Calculated properties

Within optB88-vdW, a neutral missing C atom (site 2 of 5) in ordered Ta0.5Nb0.5C (P-1, no. 2) (32-atom supercell) is found to have a DOS near EF (about ±0.4 eV) of 0.356 states/eV per atom.
MgZn3Se3Te (R3m, no. 160) was studied in r2SCAN, where its unit cell dimension a equals 4.139 Å and its lattice constant c equals 40.64 Å.
S substituting for O (next to 3 Ca and 3 Mg) in Ca2MgO3 (P-3m1) (1 in 12) was studied in r2SCAN, where its theoretical widest band gap in the vicinity of the Fermi level equals 4.210 eV and its theoretical energy gap between occupied and unoccupied states equals 4.210 eV.
ordered MoS0.6Se1.4 (Cm, no. 8) was studied in r²SCAN+D3(BJ), where its cell volume per atom equals 19.7 Å3/atom.
A sheet of Pt3TeSe5 (R3) (2 layers) was studied in LDA (remark: doubtful), where its electron affinity χ equals 5.01 eV.
Within TM, a neutral missing Nb atom in Nb2Cr3Co (R-3m, no. 166) (24-atom supercell) is found to have a DOS near EF (about ±0.4 eV) of 1.226 states/eV per atom.
Within r²SCAN+SOC, a Cu5Ge(100) slab (C2/m, no. 12) (slab thickness = 7.6 Å) is found to have a work function of 4.17 eV.
a GaAl3As2Sb2(11-20) slab (P3m1, no. 156) (slab thickness = 8.3 Å) was studied in LDA (remark: doubtful: it includes the strain energy of another functional's geometry), where its E_surf equals 0.64 J m⁻².
Ga-site Zn in YGaAl2N4 (Pm, no. 6) (1 of 4 replaced) was studied in r2SCAN, where its net magnetic moment of the simulation cell (spin only) equals 1 μ_B and its maximum local spin moment equals 0.207 μ_B.
Within r2SCAN, a neutral Pt vacancy (site 1 of 3) in Ba2Pt4Ga3Sn (P-4m2) (30-atom cell) is found to have a mean radial shift ⟨Δr⟩ of the defect's first neighbours (negative if inward) of 0.027 Å and a largest displacement of a host atom of 0.117 Å.
Within r2SCAN, Sc3PdAg3O8 (C2/m, no. 12) is found to have a unit cell dimension a of 10.95 Å, a unit-cell edge length b of 6.285 Å and a lattice constant c of 7.522 Å.
a Sr2P(11-20) slab (R-3m, no. 166) (slab thickness = 8.9 Å) was studied in PBEsol, where its work function equals 2.53 eV.
a Sc2PtPdGa4(010) slab (Amm2, no. 38) (slab thickness = 4.2 Å) was studied in PET-OMAD-S (machine-learned potential), where its E_surf equals 1.47 J m⁻².
Within r2SCAN, W substituting for Ge in GeAs2Te4 (R-3m) (1 in 4) (remark: doubtful: it includes the strain energy of another functional's geometry) is found to have an energy of substitution of 1.81 eV.
a ZrAu2Ga(110) slab (Fm-3m, no. 225) (slab thickness = 4.6 Å) was studied in r2SCAN, where its E_surf equals 1.07 J m⁻².
LiSrMgSiN3 (C2/m, no. 12) was studied in r2SCAN (remark: doubtful), where its average electron effective mass equals 0.42 m₀.
V substituting for W in WMoSTe3 (Cm) (1 in 4) was studied in r²SCAN+rVV10 (remark: doubtful: the moment doesn't fit the electron count, so bands are partly filled on this k-mesh), where its theoretical energy gap between occupied and unoccupied states equals 0.000 eV.
Ti5Pt5Ge2Si3 (Imm2, no. 44) was studied in r2SCAN, where its theoretical widest band gap in the vicinity of the Fermi level equals 1.098 eV and its theoretical energy gap between occupied and unoccupied states equals 1.098 eV.
A (11-20)-cut slab of BaZnGe (~9 Å thick, outermost Ba replaced by Ca) was studied in PBEsol, where its avg. NN distance rNN equals 2.699 Å, its thickness t measured between outermost atomic centres equals 6.521 Å and its nearest-neighbor distance between a substituted site and the rest of the film equals 3.207 Å.
Within HSE06, Ta-site Hf in Ta2WMo2Si3 (C2/c, no. 15) (1 of 8 replaced) is found to have a DOS near EF (about ±0.4 eV) of 0.365 states/eV per atom.
Within HSE06, Te-site Br (site 3 of 3) in Sc5GeTe5 (P-1, no. 2) (1 of 15 replaced) is found to have an energy of substitution of 0.20 eV.
Within r2SCAN, S-site O (next to 2 Cd, 1 Cu and 1 Ga) in CuCdGaS3 (Cm, no. 8) (1 of 18 replaced) is found to have an energy of substitution of -0.82 eV.
Within r²SCAN+rVV10, Mg3NbCo8 (P3m1) is found to have a DOS near EF (about ±0.4 eV) of 0.847 states/eV per atom, a spin polarization P close to the Fermi level of -49.04 % and a maximum local spin moment of 1.854 μ_B.
CaPdCuGa (R3m, no. 160) was studied in PBEsol, where its stiffness matrix element C13 equals 24.43 GPa, its stiffness matrix element C33 equals 72.37 GPa, its stiffness matrix element C44 equals 16.79 GPa, its ν (Hill average) equals 0.298, its isotropic aggregate VP equals 4.056 km s⁻¹ and its shear sound speed (polycrystalline) equals 2.174 km s⁻¹.